Computed values

Q: What does PBEsol give for rhombohedral MgCN₂ (space group R3̄m)?
A: The calculated band gap is 3.6 eV.

Task: estimate the HSE06@PBE result for zinc-blende CdS (space group F-43m).
Answer: calculated band gap 2.0 eV
Measurements on it find a band gap of 2.42 eV (sphalerite, 298 K).

Task: estimate the MACE-MPA-0 (machine-learned potential) result for tetragonal IrO₂ (space group P4₂/mnm).
Answer: lowest optical phonon at the zone centre (negative if imaginary) 132.2 cm⁻¹

Q: What does PBE+rVV10L give for WGeTi (space group I4mm)?
A: The volume is 16 Å³/atom.